DFT results

ZrInF7 [P4_2nm] by DFT (r2SCAN) -> net spin moment 0.00 μ_B/atom
beryllium-doped GaAs with a dopant concentration of 10^20.7 cm⁻³, annealed at 550 °C after growth at 1000 °C, an anion share of 0.65 and a hydrogen partial pressure of 10^−1 bar by VASP (PBEsol with hybrid band edges) -> log10 of the p-type carrier density in 1/cm³ 20.35, acceptor ionisation energy 0.0202 eV, dopant supersaturation 0.00644 eV
4H-SiC:Al,N ([Al] = 10^19.5 cm⁻³, [N] = 10^19 cm⁻³, growth temperature 1800 °C, anion share 0.7) by our DFT code (r2SCAN) -> log10 of the p-type carrier density in 1/cm³ 18.39, acceptor ionisation energy 0.160 eV, log₁₀ solid solubility (cm⁻³) 20.26, dopant supersaturation -0.390 eV
Sn3Pt2RuSc3 [P-62m] by DFT (r2SCAN) -> net spin moment 0.00 μ_B/atom
Mo2InCsO8 [P-3m1] by DFT (r2SCAN) -> atomic volume 20.2 Å3/atom
RhMg (B2) at Mg richness 0.97 by PBE surface energies in the Wulff construction -> area fraction of {100} facets 100 %
Th2Ni2LaN5 [Immm], neutral vacancy on the N sublattice, N-rich by DFT (PBEsol) -> formation energy 0.56 eV
zinc-doped GaSb with a dopant concentration of 10^19 cm⁻³, grown at 700 °C and anion share 1 by HSE (33% exact exchange) with PBEsol spin-orbit shift -> acceptor ionisation energy 0.0106 eV
Ga7Mg2Li7O16 [P2/m] by DFT (r2SCAN) -> formation energy with respect to competing phases 30 meV/atom, crystal binding energy relative to isolated atoms 4.75 eV per atom
sodium-doped SnS with a dopant concentration of 10^18.8 cm⁻³, grown at 400 °C and anion share 0.7 by VASP (PBEsol with hybrid band edges) -> log10 of the p-type carrier density in 1/cm³ 18.82, acceptor ionisation energy 0.00140 eV, log10 of the number of compensating elementary charges per cm³ 12.32, dopant supersaturation -0.308 eV
SnHf3B(1 0 0) [Pm-3m] by r2SCAN+rVV10 -> γ_surf 1.87 J/m^2
SrNH [Pnma], (001) surface by r2SCAN+rVV10 -> valence band maximum below the vacuum level 2.84 eV